Simulation summary

Within LAK on r²SCAN geometries, a Zn atom (bonded to 4 O; 3.87 Å from the defect) at an O vacancy holding one H (charge -1; as H on metal; the missing O was bonded to 3 Ga; nearest metals Ga at 1.2 Å, Ga at 1.8 Å, Ga at 2.8 Å, Ga at 2.9 Å and Zn at 3.5 Å) in amorphous Ga-Zn mixed oxide with a molar Ga-to-Zn ratio of 2:1 (remark: such values missed their lab check; a learned potential made the glass; metals trap two of the electrons) is found to have a quadrupole coupling C_Q of ⁶⁷Zn of -22.8 MHz.
A Zn atom (bonded to 5 O; 2.81 Å from the defect) at an O vacancy holding two H (charge +2; as one H on metal and a hydroxyl; the missing O was bonded to 3 Ga; nearest metals Ga at 1.9 Å, Ga at 2.0 Å, Ga at 2.1 Å, Zn at 3.0 Å and Ga at 3.1 Å) in amorphous Ga-Zn mixed oxide with a molar Ga-to-Zn ratio of 5:1 was studied in HSE06 on r²SCAN geometries (remark: such values missed their lab check; a learned potential made the glass), where its quadrupole coupling C_Q of ⁶⁷Zn equals -8.3 MHz.
A Zn atom (neighbours O at 1.96, 2.04, 2.08, 2.22 and 2.26 Å; nearest metal In at 2.99 Å; 1.74 Å from the defect) at an O vacancy (charge +2; the missing O was bonded to 2 In and 1 Zn; nearest metals Zn at 1.7 Å, In at 2.5 Å, In at 2.6 Å, In at 3.4 Å and In at 3.5 Å) in amorphous indium gallium zinc oxide with an atomic ratio of In:Ga:Zn = 10:1:1 was studied in r2SCAN (remark: such values missed their lab check; a learned potential made the glass), where its quadrupole coupling C_Q of ⁶⁷Zn equals 22.4 MHz and its field-gradient asymmetry η equals 0.72.
A Zn atom (bonded to 4 O; 3.47 Å from the defect) (the lower in coupling of 2 such) at an O vacancy holding one H (charge -1; as H on metal; the missing O was bonded to 1 Ga and 3 Zn; nearest metals Zn at 1.5 Å, Ga at 1.7 Å, Zn at 2.0 Å, Zn at 2.3 Å and Ga at 3.5 Å) in amorphous indium gallium zinc oxide with an atomic ratio of In:Ga:Zn = 1:3:6 was studied in r2SCAN (remark: such values missed their lab check; a learned potential made the glass; metals trap two of the electrons, and in HSE06 such forms are almost never as stable as charge +1), where its quadrupole coupling C_Q of ⁶⁷Zn equals 16.1 MHz and its field-gradient asymmetry η equals 0.49.
Within r²SCAN with semicore states, a Zn atom (bonded to 4 O at 1.92 to 2.09 Å) in amorphous indium gallium zinc oxide with an atomic ratio of In:Ga:Zn = 2:1:3 (defect-free quenched configuration #7) (remark: such values missed their lab check; a learned potential made the glass) is found to have a quadrupole coupling C_Q of ⁶⁷Zn of 39.4 MHz.
A Zn atom (neighbours O at 1.93, 1.99, 2.01 and 2.05 Å; nearest metal Zn at 3.16 Å; 2.34 Å from the defect) at interstitial H (charge +1; as a hydroxyl; nearest metals Zn at 2.3 Å, Ga at 2.6 Å, Ga at 2.6 Å, Zn at 2.6 Å and Zn at 2.7 Å) in amorphous Ga-Zn mixed oxide with a molar Ga-to-Zn ratio of 1:1 was studied in r2SCAN (remark: such values missed their lab check; a learned potential made the glass; the sign means little, as η is near 1), where its quadrupole coupling C_Q of ⁶⁷Zn equals 12.3 MHz and its field-gradient asymmetry η equals 0.86.
A Zn atom (bonded to 3 O; to 4 O without the defect; 2.73 Å from the defect) at an O vacancy holding one H (charge +1; as H on metal; the missing O was bonded to 3 In and 1 Zn; nearest metals In at 2.3 Å, In at 2.4 Å, In at 2.4 Å, Zn at 2.7 Å and In at 2.9 Å) in amorphous In-Zn mixed oxide with a molar In-to-Zn ratio of 2:1 was studied in r2SCAN (remark: such values missed their lab check; a learned potential made the glass; the structure isn't a minimum in HSE06; includes a lasting rearrangement of the glass), where its quadrupole coupling C_Q of ⁶⁷Zn equals 53.6 MHz and its field-gradient asymmetry η equals 0.23.
A Zn atom (bonded to 3 O and 1 H; to 4 O without the defect; 1.68 Å from the defect) at interstitial H (charge -1; as H on metal; nearest metals Zn at 1.6 Å, Zn at 1.7 Å, Zn at 2.7 Å, In at 2.9 Å and Zn at 3.2 Å) in amorphous In-Zn mixed oxide with a molar In-to-Zn ratio of 1:3 was studied in LAK on r²SCAN geometries (remark: such values missed their lab check; a learned potential made the glass; usually not the lowest form at this charge; includes a lasting rearrangement of the glass), where its quadrupole coupling C_Q of ⁶⁷Zn equals 51.7 MHz.
Within LAK on r²SCAN geometries, a Zn atom (bonded to 4 O at 1.93 to 2.04 Å) (the lower in coupling of 2 such) in amorphous Ga-Zn mixed oxide with a molar Ga-to-Zn ratio of 1:2 (defect-free quenched configuration #4) (remark: such values missed their lab check; a learned potential made the glass) is found to have a quadrupole coupling C_Q of ⁶⁷Zn of -14.5 MHz.
A Zn atom (bonded to 3 O and 1 H; to 4 O without the defect; 1.80 Å from the defect) at an O vacancy holding one H (charge -1; as H on metal; the missing O was bonded to 1 In, 1 Ga and 2 Zn; nearest metals Ga at 1.9 Å, Zn at 2.1 Å, In at 2.4 Å, Zn at 2.6 Å and In at 3.3 Å) in amorphous indium gallium zinc oxide with an atomic ratio of In:Ga:Zn = 1:1:4 was studied in LAK on r²SCAN geometries (remark: such values missed their lab check; a learned potential made the glass; it may ionize in a larger cell; metals trap two of the electrons, and in HSE06 such forms are almost never as stable as charge +1), where its quadrupole coupling C_Q of ⁶⁷Zn equals -24.4 MHz.
A Zn atom (bonded to 4 O; 2.61 Å from the defect) at interstitial H (charge -1; as H on metal; nearest metals Zn at 1.7 Å, Zn at 1.7 Å, Zn at 2.6 Å, In at 2.6 Å and In at 3.3 Å) in amorphous In-Zn oxide (In:Zn = 1:5) was studied in LAK on r²SCAN geometries (remark: such values missed their lab check; a learned potential made the glass; usually not the lowest form at this charge), where its quadrupole coupling C_Q of ⁶⁷Zn equals 18.9 MHz.
Within r²SCAN with semicore states, a Zn atom (bonded to 5 O at 1.99 to 2.15 Å) in amorphous indium gallium zinc oxide with an atomic ratio of In:Ga:Zn = 2:1:1 (defect-free quenched configuration #8) (remark: such values missed their lab check; a learned potential made the glass) is found to have a quadrupole coupling C_Q of ⁶⁷Zn of 19.6 MHz.
A Zn atom (bonded to 4 O at 1.95 to 1.98 Å) in amorphous indium gallium zinc oxide with an atomic ratio of In:Ga:Zn = 5:1:6 (defect-free quenched configuration #6) was studied in LAK on r²SCAN geometries (remark: such values missed their lab check; a learned potential made the glass), where its quadrupole coupling C_Q of ⁶⁷Zn equals 8.2 MHz.
A Zn atom (with a share of the trapped electrons; neighbours O at 1.92 and 2.05 Å; nearest metal Zn at 2.41 Å; 1.84 Å from the defect) at an O vacancy holding one H (charge -1; as H on metal; the missing O was bonded to 4 Zn; nearest metals Zn at 1.6 Å, Zn at 1.8 Å, Zn at 1.8 Å, Zn at 2.5 Å and Zn at 3.4 Å) in amorphous Ga-Zn mixed oxide with a molar Ga-to-Zn ratio of 1:5 was studied in HSE06 on r²SCAN geometries (remark: such values missed their lab check; a learned potential made the glass; metals trap two of the electrons, and in HSE06 such forms are almost never as stable as charge +1), where its quadrupole coupling C_Q of ⁶⁷Zn equals 40.7 MHz and its field-gradient asymmetry η equals 0.62.
Within r2SCAN, a Zn atom (bonded to 4 O; 3.10 Å from the defect) at interstitial H (charge -1; as a hydroxyl; nearest metals Zn at 2.5 Å, Zn at 2.6 Å, In at 2.8 Å, Ga at 2.9 Å and Zn at 3.1 Å) in amorphous InGaZnO4 with a low mass density of 5.24 g cm⁻³ (remark: such values missed their lab check; a learned potential made the glass; the structure isn't a minimum in HSE06; metals trap two of the electrons, and in HSE06 such forms are almost never as stable as charge +1) is found to have a quadrupole coupling C_Q of ⁶⁷Zn of 12.3 MHz and a field-gradient asymmetry η of 0.56.
Within r2SCAN, a Zn atom (bonded to 4 O; 3.05 Å from the defect) (the higher in coupling of 2 such) at interstitial H (charge +1; as a hydroxyl; nearest metals In at 2.6 Å, In at 2.7 Å, In at 2.8 Å, Zn at 3.0 Å and In at 3.1 Å) in amorphous In-Zn oxide (In:Zn = 1:1) (remark: such values missed their lab check; a learned potential made the glass) is found to have a quadrupole coupling C_Q of ⁶⁷Zn of 21.0 MHz and a field-gradient asymmetry η of 0.44.
A Zn atom (bonded to 4 O; to 5 O without the defect; 2.17 Å from the defect) at an O vacancy (charge 0; the missing O was bonded to 1 In and 3 Zn; nearest metals Zn at 1.6 Å, In at 1.6 Å, Zn at 2.2 Å, Zn at 2.8 Å and In at 3.3 Å) in amorphous In-Zn mixed oxide with a molar In-to-Zn ratio of 1:2 was studied in HSE06 on r²SCAN geometries (remark: such values missed their lab check; a learned potential made the glass; it may ionize in a larger cell), where its quadrupole coupling C_Q of ⁶⁷Zn equals -12.7 MHz.
Within r²SCAN with semicore states, a Zn atom (bonded to 4 O at 1.89 to 2.06 Å) in amorphous indium gallium zinc oxide with an atomic ratio of In:Ga:Zn = 2:1:2 (defect-free quenched configuration #5) (remark: such values missed their lab check; a learned potential made the glass) is found to have a quadrupole coupling C_Q of ⁶⁷Zn of -25.8 MHz.
Within LAK on r²SCAN geometries, a Zn atom (bonded to 4 O at 1.96 to 2.17 Å) in amorphous indium gallium zinc oxide with an atomic ratio of In:Ga:Zn = 1:2:1 (defect-free quenched configuration #5) (remark: such values missed their lab check; a learned potential made the glass) is found to have a quadrupole coupling C_Q of ⁶⁷Zn of -21.2 MHz.
Within HSE06 on r²SCAN geometries, a Zn atom (bonded to 4 O; 3.73 Å from the defect) at an O vacancy (charge 0; the missing O was bonded to 2 In and 1 Ga; nearest metals In at 1.3 Å, In at 1.8 Å, Ga at 2.9 Å, Zn at 3.3 Å and Zn at 3.5 Å) in amorphous indium gallium zinc oxide with an atomic ratio of In:Ga:Zn = 1:3:2 (remark: such values missed their lab check; a learned potential made the glass) is found to have a quadrupole coupling C_Q of ⁶⁷Zn of 28.6 MHz.